DFT results

Compound, Space group, Case, Method, Remark, Result
ordered In0.5GaAl0.5NAs, "Pm, #6", P = 4 GPa, DFT (PBEsol), -, average DOS within approximately ±0.2 eV of the Fermi level 0.174 states/eV per atom
In3Au, "Pmm2, #25", -, DFT (PBEsol), -, average DOS within approximately ±0.2 eV of the Fermi level 0.427 states/eV per atom; average electron speed at the Fermi level 12.43 10⁵ m/s; Voigt–Reuss–Hill shear modulus 5.79 GPa; Young's modulus (Voigt–Reuss–Hill average) 16.82 GPa; direction-averaged ωp 9.743 eV; direction-averaged resistivity scaling figure of merit (ρ0λ) 7.199 10⁻¹⁶ Ω m²
NiWTi2, "Fm-3m, #225", +0.5% uniaxial strain parallel to [001], DFT-LDA, -, average DOS within approximately ±0.2 eV of the Fermi level 0.480 states/eV per atom; average electron speed at the Fermi level 3.182 10⁵ m/s; strain energy Es 0.238 meV/atom; longitudinal stress in uniaxial tension (+) or compression (−) 1.165 GPa
Pt2ScYMg, "I-4m2, #119", "+1.5% biaxial strain in (001), no Poisson relaxation", HSE06 hybrid DFT, -, average DOS within approximately ±0.2 eV of the Fermi level 0.522 states/eV per atom; strain energy Es 5.756 meV/atom; average in-plane stress (tensile positive) 2.885 GPa
alpha-tungsten diphosphide, -, +1.5% uniaxial strain parallel to [100], HSE06 hybrid DFT, -, average DOS within approximately ±0.2 eV of the Fermi level 0.174 states/eV per atom; strain energy Es 4.189 meV/atom; longitudinal stress in uniaxial tension (+) or compression (−) 6.144 GPa
Lu4SnC2Bi, P-6m2, on the lattice of Lu4SnC2Sb, DFT (PBEsol), -, average DOS within approximately ±0.2 eV of the Fermi level 0.343 states/eV per atom
Mo2TaZrGe2, "P4mm, #99", -, LAK, -, average DOS within approximately ±0.2 eV of the Fermi level 0.644 states/eV per atom
FePtNi, I4mm, -, DFT (PBEsol), -, average DOS within approximately ±0.2 eV of the Fermi level 0.784 states/eV per atom; average electron speed at the Fermi level 4.100 10⁵ m/s; spin polarisation near the Fermi level -45.13 %; Voigt–Reuss–Hill shear modulus 102.1 GPa; Young's modulus (Voigt–Reuss–Hill average) 267.1 GPa; C11 406.3 GPa
ordered AuMg0.5Zn0.5As, "P-4m2, #115", -, HSE12s, -, average DOS within approximately ±0.2 eV of the Fermi level 0.117 states/eV per atom
GaNi2Sc2, "Immm, #71", at the lattice parameters of Sc2Ni2Si, DFT (PBEsol), "doubtful: the average over energy may be far from the value at the Fermi level itself, and can even change the other way", average DOS within approximately ±0.2 eV of the Fermi level 0.811 states/eV per atom
CaGeN, "P4/nmm, #129", +2% uniaxial strain parallel to [001], mTASK, -, average DOS within approximately ±0.2 eV of the Fermi level 0.150 states/eV per atom
CoIrRuW, "Pmmm, #47", -, AM05, -, average DOS within approximately ±0.2 eV of the Fermi level 0.519 states/eV per atom; average electron speed at the Fermi level 4.781 10⁵ m/s
Sn3Sb2, "P-3m1, #164", -, rev-vdW-DF2, -, average DOS within approximately ±0.2 eV of the Fermi level 0.491 states/eV per atom
ordered W0.75Mo0.25, "Cmmm, #65", at the lattice parameters of W3Cr, DFT-LDA, -, average DOS within approximately ±0.2 eV of the Fermi level 0.515 states/eV per atom; average electron speed at the Fermi level 7.718 10⁵ m/s
Cu3V, "Pm-3m, #221", at the lattice parameters of VIr3, r2SCAN meta-GGA, -, average DOS within approximately ±0.2 eV of the Fermi level 0.553 states/eV per atom; average electron speed at the Fermi level 3.694 10⁵ m/s; spin polarisation near the Fermi level 3.11 %; largest local spin magnetic moment μ_spin 2.518 μ_B; direction-averaged ωp 4.618 eV; direction-averaged resistivity scaling figure of merit (ρ0λ) 11.66 10⁻¹⁶ Ω m²
cubic zirconium(III) nitride, -, -1.2% uniaxial strain parallel to [001], DFT-LDA, -, average DOS within approximately ±0.2 eV of the Fermi level 0.311 states/eV per atom; average electron speed at the Fermi level 10.67 10⁵ m/s; strain energy Es 3.283 meV/atom; longitudinal stress in uniaxial tension (+) or compression (−) -7.706 GPa